DFT results

Mn3Co (P4/mmm), Ni substituting for Co, 1 in 8 by DFT (r2SCAN) (remark: doubtful: the cell may not be fully relaxed) => a-axis lattice constant 2.966 Å, c lattice constant 5.827 Å, ⟨d⟩ from the doped site to its 8 NNs 2.510 Å, change in cell volume per atom -1.990 %